First-principles data

Se1 Si2 (Cmcm), interstitial Pd atom by the study of a defect (r2SCAN+rVV10, against HSE06's band edges) => defect formation energy E_f (EF at midgap, most favorable chemical potentials) 1.52 eV, interstitial E_f at EF = Eg/2 (elemental chemical potential) 0.48 eV